Computed values

| crystal | symmetry | theory | result |
|---|---|---|---|
| Hf3 In1 | I4/mmm | r2SCAN meta-GGA | EFG tensor eigenvalue V_zz for In 2.79 ×10²¹ V/m²; asymmetry parameter η of the In EFG tensor 0.00; In quadrupolar coupling magnitude 52.1 MHz; highest zero-field quadrupole resonance frequency of the In nuclei 8.69 MHz |
| Nb2Te | P4/nmm | r2SCAN+rVV10 | EFG tensor eigenvalue V_zz for Te 0.92 ×10²¹ V/m²; asymmetry parameter η of the Te EFG tensor 0.00 |
| Ba6Ge2I3Cl | C2/m | r2SCAN+rVV10 | EFG tensor eigenvalue V_zz for Ge 2.24 ×10²¹ V/m²; asymmetry parameter η of the Ge EFG tensor 0.57; Ge quadrupolar coupling magnitude 10.6 MHz; highest zero-field quadrupole resonance frequency of the Ge nuclei 1.72 MHz; EFG tensor eigenvalue V_zz for Cl -2.14 ×10²¹ V/m²; asymmetry parameter η of the Cl EFG tensor 0.18 |
| O4 Sr2 Ti1 | P21/c | r2SCAN meta-GGA | EFG tensor eigenvalue V_zz for Ti 3.24 ×10²¹ V/m²; asymmetry parameter η of the Ti EFG tensor 0.30; Ti quadrupolar coupling magnitude 19.3 MHz; highest zero-field quadrupole resonance frequency of the Ti nuclei 4.11 MHz |
| Cs2CuBr2Cl2 | Cmce | r2SCAN+U+rVV10 | EFG tensor eigenvalue V_zz for Cl 14.7 ×10²¹ V/m²; asymmetry parameter η of the Cl EFG tensor 0.23; Cl quadrupolar coupling magnitude 29.1 MHz; highest zero-field quadrupole resonance frequency of the Cl nuclei 14.7 MHz |
| Na2LiAsBr6 | R3 | r2SCAN+rVV10 | EFG tensor eigenvalue V_zz for Li 0.018 ×10²¹ V/m²; asymmetry parameter η of the Li EFG tensor 0.00; Li quadrupolar coupling magnitude 0.017 MHz; highest zero-field quadrupole resonance frequency of the Li nuclei 0.009 MHz; EFG tensor eigenvalue V_zz for As -0.28 ×10²¹ V/m²; asymmetry parameter η of the As EFG tensor 0.00 |
| Ca3 N3 Rh1 | P63/m | r2SCAN meta-GGA | EFG tensor eigenvalue V_zz for Ca 5.62 ×10²¹ V/m²; asymmetry parameter η of the Ca EFG tensor 0.61; Ca quadrupolar coupling magnitude 5.55 MHz; highest zero-field quadrupole resonance frequency of the Ca nuclei 1.14 MHz; EFG tensor eigenvalue V_zz for Rh -17.9 ×10²¹ V/m²; asymmetry parameter η of the Rh EFG tensor 0.00 |
| CH4BaN6O4 | P-1 | r2SCAN+rVV10 | EFG tensor eigenvalue V_zz for Ba 6.60 ×10²¹ V/m²; asymmetry parameter η of the Ba EFG tensor 0.28; Ba quadrupolar coupling magnitude 37.7 MHz; highest zero-field quadrupole resonance frequency of the Ba nuclei 19.1 MHz; EFG tensor eigenvalue V_zz for C 0.88 ×10²¹ V/m²; asymmetry parameter η of the C EFG tensor 0.81 |
| Ce1 N1 Sb1 | P4/nmm | r2SCAN meta-GGA | EFG tensor eigenvalue V_zz for Sb -32.4 ×10²¹ V/m²; asymmetry parameter η of the Sb EFG tensor 0.00; Sb quadrupolar coupling magnitude 425 MHz; highest zero-field quadrupole resonance frequency of the Sb nuclei 127 MHz; EFG tensor eigenvalue V_zz for N 0.64 ×10²¹ V/m²; asymmetry parameter η of the N EFG tensor 0.00 |
| Fe1 Pt5 Sb1 | P4/mmm | r2SCAN meta-GGA | EFG tensor eigenvalue V_zz for Fe 1.30 ×10²¹ V/m²; asymmetry parameter η of the Fe EFG tensor 0.00; EFG tensor eigenvalue V_zz for Sb -5.06 ×10²¹ V/m²; asymmetry parameter η of the Sb EFG tensor 0.00; Sb quadrupolar coupling magnitude 66.5 MHz; highest zero-field quadrupole resonance frequency of the Sb nuclei 19.9 MHz |
| Ba3 Ca1 S6 Sr2 | C2/m | r2SCAN+rVV10 | EFG tensor eigenvalue V_zz for Sr 1.69 ×10²¹ V/m²; asymmetry parameter η of the Sr EFG tensor 0.01; Sr quadrupolar coupling magnitude 12.5 MHz; highest zero-field quadrupole resonance frequency of the Sr nuclei 2.08 MHz; EFG tensor eigenvalue V_zz for Ca 0.33 ×10²¹ V/m²; asymmetry parameter η of the Ca EFG tensor 0.13 |
| F6 Hf1 In1 Tl1 | P42nm | r2SCAN meta-GGA | EFG tensor eigenvalue V_zz for Tl 11.5 ×10²¹ V/m²; asymmetry parameter η of the Tl EFG tensor 0.77; EFG tensor eigenvalue V_zz for In 4.79 ×10²¹ V/m²; asymmetry parameter η of the In EFG tensor 0.42; In quadrupolar coupling magnitude 89.4 MHz; highest zero-field quadrupole resonance frequency of the In nuclei 14.7 MHz |
| At2 Br1 Tl3 | Immm | r2SCAN+rVV10 | EFG tensor eigenvalue V_zz for At 2.95 ×10²¹ V/m²; asymmetry parameter η of the At EFG tensor 0.97; EFG tensor eigenvalue V_zz for Br 2.05 ×10²¹ V/m²; asymmetry parameter η of the Br EFG tensor 0.65; Br quadrupolar coupling magnitude 15.3 MHz; highest zero-field quadrupole resonance frequency of the Br nuclei 8.18 MHz |
| Ag3 Cl6 Y1 | R-3 | r2SCAN+rVV10 | EFG tensor eigenvalue V_zz for Y -0.76 ×10²¹ V/m²; asymmetry parameter η of the Y EFG tensor 0.00; EFG tensor eigenvalue V_zz for Cl 3.84 ×10²¹ V/m²; asymmetry parameter η of the Cl EFG tensor 0.95; Cl quadrupolar coupling magnitude 7.58 MHz; highest zero-field quadrupole resonance frequency of the Cl nuclei 4.32 MHz |
| Al2 Ga1 P3 | Cc | r2SCAN meta-GGA | EFG tensor eigenvalue V_zz for Ga -0.191 ×10²¹ V/m²; asymmetry parameter η of the Ga EFG tensor 0.88; Ga quadrupolar coupling magnitude 0.790 MHz; highest zero-field quadrupole resonance frequency of the Ga nuclei 0.443 MHz |
| Au9 Mg2 Zn1 | P4/mmm | r2SCAN meta-GGA | EFG tensor eigenvalue V_zz for Mg 0.02 ×10²¹ V/m²; EFG tensor eigenvalue V_zz for Zn -0.15 ×10²¹ V/m²; asymmetry parameter η of the Zn EFG tensor 0.00; Zn quadrupolar coupling magnitude 0.448 MHz; highest zero-field quadrupole resonance frequency of the Zn nuclei 0.134 MHz |
| B2 C1 S3 Zr6 | C2/m | r2SCAN meta-GGA | EFG tensor eigenvalue V_zz for B 0.08 ×10²¹ V/m²; asymmetry parameter η of the B EFG tensor 0.09; B quadrupolar coupling magnitude 0.078 MHz; highest zero-field quadrupole resonance frequency of the B nuclei 0.039 MHz; EFG tensor eigenvalue V_zz for C 0.35 ×10²¹ V/m²; asymmetry parameter η of the C EFG tensor 0.25 |
| Cl5 H1 Hg1 Rb2 | Cmc21 | r2SCAN+rVV10 | EFG tensor eigenvalue V_zz for H 0.99 ×10²¹ V/m²; asymmetry parameter η of the H EFG tensor 0.03; H quadrupolar coupling magnitude 0.068 MHz; highest zero-field quadrupole resonance frequency of the H nuclei 0.052 MHz |
| Bi2 Ga1 Mg1 | P4/mmm | r2SCAN+rVV10 | EFG tensor eigenvalue V_zz for Mg 0.18 ×10²¹ V/m²; asymmetry parameter η of the Mg EFG tensor 0.00; Mg quadrupolar coupling magnitude 0.888 MHz; highest zero-field quadrupole resonance frequency of the Mg nuclei 0.266 MHz; EFG tensor eigenvalue V_zz for Ga -1.61 ×10²¹ V/m²; asymmetry parameter η of the Ga EFG tensor 0.00 |
| C1 Ga1 Nb1 V1 | P63mc | r2SCAN meta-GGA | EFG tensor eigenvalue V_zz for Nb 4.99 ×10²¹ V/m²; asymmetry parameter η of the Nb EFG tensor 0.00; Nb quadrupolar coupling magnitude 38.6 MHz; highest zero-field quadrupole resonance frequency of the Nb nuclei 6.43 MHz; EFG tensor eigenvalue V_zz for V 0.35 ×10²¹ V/m²; asymmetry parameter η of the V EFG tensor 0.00 |
| Al3 Ge2 Sr3 | Cmcm | r2SCAN meta-GGA | EFG tensor eigenvalue V_zz for Ge 3.51 ×10²¹ V/m²; asymmetry parameter η of the Ge EFG tensor 0.87; Ge quadrupolar coupling magnitude 16.6 MHz; highest zero-field quadrupole resonance frequency of the Ge nuclei 2.60 MHz |
| Al2 C3 N3 Ti8 | P-3m1 | r2SCAN meta-GGA | EFG tensor eigenvalue V_zz for Al -4.22 ×10²¹ V/m²; asymmetry parameter η of the Al EFG tensor 0.00; Al quadrupolar coupling magnitude 15.0 MHz; highest zero-field quadrupole resonance frequency of the Al nuclei 4.49 MHz |
| C24H23BrO3 | P1 | r2SCAN+rVV10 | EFG tensor eigenvalue V_zz for Br 77.3 ×10²¹ V/m²; asymmetry parameter η of the Br EFG tensor 0.04; Br quadrupolar coupling magnitude 577 MHz; highest zero-field quadrupole resonance frequency of the Br nuclei 289 MHz |
| Cl8 Li2 Sn1 U1 | P-1 | r2SCAN+U | EFG tensor eigenvalue V_zz for Li 0.068 ×10²¹ V/m²; asymmetry parameter η of the Li EFG tensor 0.24; Li quadrupolar coupling magnitude 0.066 MHz; highest zero-field quadrupole resonance frequency of the Li nuclei 0.033 MHz; EFG tensor eigenvalue V_zz for Sn -9.38 ×10²¹ V/m²; asymmetry parameter η of the Sn EFG tensor 0.55 |
| Al1 O12 P2 S1 Ta1 | Cc | r2SCAN meta-GGA | EFG tensor eigenvalue V_zz for Al 2.64 ×10²¹ V/m²; asymmetry parameter η of the Al EFG tensor 0.06; Al quadrupolar coupling magnitude 9.36 MHz; highest zero-field quadrupole resonance frequency of the Al nuclei 2.81 MHz; EFG tensor eigenvalue V_zz for Ta -18.5 ×10²¹ V/m²; asymmetry parameter η of the Ta EFG tensor 0.54 |
| H12 K2 Pd3 Pu1 | R-3m | r2SCAN meta-GGA | EFG tensor eigenvalue V_zz for K 1.19 ×10²¹ V/m²; asymmetry parameter η of the K EFG tensor 0.03; K quadrupolar coupling magnitude 1.74 MHz; highest zero-field quadrupole resonance frequency of the K nuclei 0.871 MHz; EFG tensor eigenvalue V_zz for Pd -7.14 ×10²¹ V/m²; asymmetry parameter η of the Pd EFG tensor 0.07 |
| Tl2PbCeSe4 | P2/m | r2SCAN+rVV10 | EFG tensor eigenvalue V_zz for Pb 4.81 ×10²¹ V/m²; asymmetry parameter η of the Pb EFG tensor 0.14 |
| Bi2 Ca2 Ga1 | Cmc21 | r2SCAN+rVV10 | EFG tensor eigenvalue V_zz for Ga -4.24 ×10²¹ V/m²; asymmetry parameter η of the Ga EFG tensor 0.81; Ga quadrupolar coupling magnitude 17.6 MHz; highest zero-field quadrupole resonance frequency of the Ga nuclei 9.69 MHz |
| LiAgTiF6 | P-31c | r2SCAN meta-GGA | EFG tensor eigenvalue V_zz for Ti 0.80 ×10²¹ V/m²; asymmetry parameter η of the Ti EFG tensor 0.00; Ti quadrupolar coupling magnitude 4.81 MHz; highest zero-field quadrupole resonance frequency of the Ti nuclei 1.03 MHz; EFG tensor eigenvalue V_zz for F 4.91 ×10²¹ V/m²; asymmetry parameter η of the F EFG tensor 0.38 |
| Br6 Rb1 Rh1 Tl2 | P21/c | r2SCAN+rVV10 | EFG tensor eigenvalue V_zz for Rh 1.11 ×10²¹ V/m²; asymmetry parameter η of the Rh EFG tensor 0.11 |
| Gd1 Mn1 O6 Sb1 | P312 | r2SCAN+U | EFG tensor eigenvalue V_zz for O -8.11 ×10²¹ V/m²; asymmetry parameter η of the O EFG tensor 0.61; O quadrupolar coupling magnitude 5.02 MHz; highest zero-field quadrupole resonance frequency of the O nuclei 1.42 MHz |
| UMn2 | Fd-3m | r2SCAN meta-GGA | EFG tensor eigenvalue V_zz for U 0.00 ×10²¹ V/m²; EFG tensor eigenvalue V_zz for Mn -5.03 ×10²¹ V/m²; asymmetry parameter η of the Mn EFG tensor 0.00; Mn quadrupolar coupling magnitude 40.1 MHz; highest zero-field quadrupole resonance frequency of the Mn nuclei 12.0 MHz |